- VPt (space group P4/mmm), +4.5% biaxial strain in the (100) plane, other dimensions held: hybrid DFT (HSE06) calculated VBM–CBM gap 0.00 eV
- CuInSiTe4 (space group #82): MS0 hole effective mass mh* harmonically averaged over directions 0.262 m₀
- BaGeF4 (space group #38): r2SCAN+rVV10 heat of formation -3.16 eV atom⁻¹
- Cs2K2ZnBiP (space group #160): DFT-LDA (remark: doubtful: it includes the strain energy of another functional's geometry) Cs2K2ZnP2–Cs2K2ZnBi2 mixing energy (R-3m endmembers as reference) 11.39 meV/atom
- VMo5Ge2 (space group #115): r2SCAN+SOC density of states N(E) averaged over approximately EF ± 0.2 eV 0.512 states/eV per atom
- Sr2MgBi2 (space group #36): PET-OMat-S (machine-learned potential) (remark: without LO-TO splitting) highest Γ-point phonon frequency 219 cm-1
- Ge2SeTe (space group #160): LDA (VWN) (remark: doubtful: the gap is so narrow that the bands may be inverted) average electron effective mass 0.21 m₀
- Mg2Cd2S3Se (space group #160): SOGGA cell volume per atom 24.3 Å3/atom
- BaPdCdGa (space group R3m), +2% uniaxial strain along [0001], other dimensions held: vdW-DF3-opt2 density of states N(E) averaged over approximately EF ± 0.2 eV 0.654 states/eV per atom, mean Fermi velocity ⟨vF⟩ 4.609 10⁵ m/s
- GaAlB2N4 (space group Pm), -3% biaxial strain in the (010) plane: r2SCAN-L calculated VBM–CBM gap 4.28 eV
- SrCaO2 (space group #129), 2 + 2 superlattice: DFT (r2SCAN) heat of formation -3.10 eV atom⁻¹
- BaCa2La (space group P4/mmm): MS1 heat of formation 0.08 eV atom⁻¹
- Cu3Ni3Sn2 (space group Fmmm), -1.5% biaxial strain in the (100) plane: PET-OMat-S (machine-learned potential) cell volume per atom 13.5 Å3/atom
- TiPt4Al3 (space group P4/mmm): DFT (r2SCAN) density of states N(E) averaged over approximately EF ± 0.2 eV 0.453 states/eV per atom
- Pb3CGe2 (space group #119): DFT (PBEsol) cell volume per atom 26.9 Å3/atom
- LuGaB2O6 (space group R-3): DFT-LDA heat of formation -2.92 eV atom⁻¹
- VFe2ScN (space group #123): optB88-vdW net spin moment 0.00 μ_B/atom
- Al3PAsSb (space group #156), +2.4% biaxial strain in the (11-20) plane: WC calculated VBM–CBM gap 0.25 eV
- LaGaAsF (space group P4/nmm): DFT (PBEsol) wavenumber of the lowest-lying optical phonon at the Brillouin zone centre (negative if imaginary) -74.75 cm-1
- Pb3Cd2S2Se3 (space group #160): DFT (r2SCAN) heat of formation -0.67 eV atom⁻¹
- TiZrSSe3 (space group #156): rVV10 (remark: without LO-TO splitting) highest Γ-point phonon frequency 303 cm-1
- LiCa2AgBr6 (space group #146): PBEsol+D3 calculated VBM–CBM gap 3.52 eV
- Rh2FeGa (space group #123): r2SCAN+rVV10 net spin moment 1.08 μ_B/atom
- K2AgOBr (space group #123): GAM cell volume per atom 26.7 Å3/atom